[HSE06@PBE] Ca2SnO4 (Pbam): theoretical smallest valence-to-conduction band gap at the same k-point = 4.283 eV [measured: band gap 5.05 eV]
[PBE+D3(BJ)] Ga8Se5S3 (P3m1), biaxial ε_∥ = +1%, (0001) plane: theoretical smallest valence-to-conduction band gap at the same k-point = 0.807 eV
[PBEsol] Al3P2As (Pmm2), strained +3.6% in shear between [001] and [100]: theoretical smallest valence-to-conduction band gap at the same k-point = 1.233 eV
[PBEsol0] K3Sb (P63/mmc): theoretical smallest valence-to-conduction band gap at the same k-point = 1.665 eV [measured: band gap 1.1 eV (hexagonal, n-type photocathode)]
[LDA] Sn3Ge4SeTe6 (Cm): theoretical smallest valence-to-conduction band gap at the same k-point = 0.420 eV
[GFN1-xTB (tight binding)] TiSnSi8C10 (R3m): theoretical smallest valence-to-conduction band gap at the same k-point = 0.720 eV
[PBE+D3(BJ)] GeSi3O8 (P2/m): theoretical smallest valence-to-conduction band gap at the same k-point = 3.920 eV
[PBE+D3(BJ)] InGa3Se3S (P3m1), [0001] axis strained uniaxially by +1.5%: theoretical smallest valence-to-conduction band gap at the same k-point = 0.901 eV